Simulation summary

SrAu2Zn2 [I4/mmm] was studied in PBEsol, where its D(E) averaged from about 0.2 eV below to about 0.2 eV above E_F equals 0.418 states/eV per atom, its isotropically averaged Drude plasma energy equals 5.857 eV, its bare in-plane plasma frequency ω_p,ab equals 6.220 eV, its ρ_0λ averaged over transport directions equals 12.54 10⁻¹⁶ Ω m², its resistivity–mean free path product in the basal plane equals 10.77 10⁻¹⁶ Ω m² and its ρλ figure of merit for c-axis transport equals 18.68 10⁻¹⁶ Ω m².
rhombohedral Mg4RhPd2Au [R-3m] (-1% uniaxial strain along [0001]) was studied in r²SCAN, where its a equals 4.480 Å, its unit cell dimension c equals 21.70 Å, its crystallographic density D_x equals 8.056 g/cc, its average distance from each atom to its closest neighbor equals 2.669 Å, its shortest Rh–neighbor distance in the first coordination shell equals 2.646 Å and its distance from Rh to its farthest first-shell neighbor equals 2.720 Å.